| Crystal | Symmetry | System | Functional | Result |
|---|---|---|---|---|
| rhombohedral Nb3Ta2C5 | R-3m | - | r²SCAN | density of states within about 0.4 eV of the Fermi energy 0.332 states/eV per atom |
| monoclinic AlScN2 | C2/m | (010) surface plane, 7.6 Å film | HSE | CBM depth below vacuum 2.6 eV |